r2SCAN meta-GGA predicts that the (100) pyrochlore Sc$_2$Ge$_2$O$_7$ surface (remark: a learned potential puts a cut that couldn't be used 0.37 J/m² lower) has a depth of the conduction band minimum below the vacuum level in semilocal DFT of 3.56 eV and an ionization potential (semilocal DFT) of 7.81 eV.
r2SCAN+rVV10 predicts that the (001) surface of SmOI (P4/nmm) (remark: 4f levels left out) has a depth of the conduction band minimum below the vacuum level in semilocal DFT of 2.62 eV and an ionization potential (semilocal DFT) of 6.57 eV.
r2SCAN+rVV10 predicts that the (111) PdMgLa$_2$O$_6$ surface (P2$_1$/c) has a depth of the conduction band minimum below the vacuum level in semilocal DFT of 4.13 eV and an ionization potential (semilocal DFT) of 6.25 eV.
r2SCAN+rVV10 predicts that the (11$\bar{2}$0) MoCa$_3$O$_6$ surface (R$\bar{3}$) (remark: from the mean of two faces 0.7 eV apart; about 0.6 eV less on a face of like energy) has a depth of the conduction band minimum below the vacuum level in semilocal DFT of 2.50 eV and an ionization potential (semilocal DFT) of 5.48 eV.
r2SCAN meta-GGA gives the (100) spinel In$_2$ZnO$_4$ surface a depth of the conduction band minimum below the vacuum level in semilocal DFT of 4.37 eV and an ionization potential (semilocal DFT) of 6.29 eV.
r2SCAN+rVV10 predicts that the (10$\bar{1}$10) SnPb$_4$Te$_5$ surface (R$\bar{3}$m) has a depth of the conduction band minimum below the vacuum level in semilocal DFT of 3.66 eV and an ionization potential (semilocal DFT) of 4.44 eV.
r2SCAN+rVV10 gives the (100) cubic ZrSrO$_3$ surface (Pm$\bar{3}$m) (remark: about 1.3 eV more on a face of like energy; the crystal distorts in a learned potential) a depth of the conduction band minimum below the vacuum level in semilocal DFT of 1.00 eV and an ionization potential (semilocal DFT) of 4.91 eV.
r2SCAN+rVV10 predicts that the (101) o-MgB$_{12}$C$_2$ surface (remark: about 0.6 eV less on a face of like energy) has a depth of the conduction band minimum below the vacuum level in semilocal DFT of 3.54 eV and an ionization potential (semilocal DFT) of 5.92 eV.
r2SCAN meta-GGA predicts that the (112) surface of BaLa2ZnO5 (I4/mcm) (remark: about 1.0 eV less on a face of like energy) has a depth of the conduction band minimum below the vacuum level in semilocal DFT of 1.23 eV and an ionization potential (semilocal DFT) of 4.84 eV.
r2SCAN+rVV10 predicts that the (010) In$_3$AsTe$_3$ surface (Cm) has a depth of the conduction band minimum below the vacuum level in semilocal DFT of 4.83 eV and an ionization potential (semilocal DFT) of 4.94 eV.
r2SCAN+rVV10 gives the (010) surface of CuCdVO4 (Cmcm) a depth of the conduction band minimum below the vacuum level in semilocal DFT of 4.44 eV and an ionization potential (semilocal DFT) of 5.62 eV.
r2SCAN+rVV10 predicts that the (010) NbSmO$_4$ surface (C2/c) (remark: 4f levels left out) has a depth of the conduction band minimum below the vacuum level in semilocal DFT of 3.35 eV and an ionization potential (semilocal DFT) of 7.49 eV.